With r2SCAN+rVV10, we obtain for monoclinic K2GeTe4 [P21/c] an electron effective mass m* of 0.72 mₑ.
Calculations on tetragonal BiOAt [P4/nmm] with r2SCAN+rVV10 yield an electron effective mass m* of 0.22 mₑ.
With r2SCAN+rVV10, we obtain for orthorhombic Cd2BaS3 [Cmc21] an electron effective mass m* of 0.28 mₑ.
Calculations on monoclinic RbAsS3 [P21] with r2SCAN+rVV10 yield an electron effective mass m* of 0.73 mₑ.
Calculations on trigonal PaAc3P2N8 [P-3m1] with r²SCAN yield an electron effective mass m* of 12.00 mₑ.
With r2SCAN+rVV10, we obtain for C13H17FO2 [C2] an electron effective mass m* of 4.70 mₑ.
With r2SCAN+rVV10, we obtain for SnCl4·8H2O [C2/c] an electron effective mass m* of 1.20 mₑ.
Calculations on monoclinic Mo2KO6F [C2/c] with r²SCAN yield an electron effective mass m* of 3.90 mₑ.
With r²SCAN, we obtain for orthorhombic Ta2SrLi2O7 [Cmcm] an electron effective mass m* of 0.50 mₑ.
With r2SCAN+U, we obtain for CuFeCrO4 [P4122] an electron effective mass m* of 1.40 mₑ.
Calculations on hexagonal WCoLa3O6S3 [P63/m] with r²SCAN yield an electron effective mass m* of 3.00 mₑ.
Calculations on monoclinic C4H12Br4PtS2 [P21/c] with r2SCAN+rVV10 yield an electron effective mass m* of 2.20 mₑ.
With r2SCAN+U+rVV10, we obtain for triclinic CoSb2O3I2 [P-1] an electron effective mass m* of 1.20 mₑ.
With r²SCAN, we obtain for NaHg2O2I [P6222] an electron effective mass m* of 0.45 mₑ.
Calculations on Pr(SO4)(OH) [P21/c] with r²SCAN yield an electron effective mass m* of 2.50 mₑ.
With r²SCAN, we obtain for trigonal CrCsTeO6 [P312] an electron effective mass m* of 29.00 mₑ.